Simulation summary

* hexagonal Pt-Ag-Zn compound PtAgZn₆ (space group P6̄m2): GGA-PBEsol E_f -0.20 eV per atom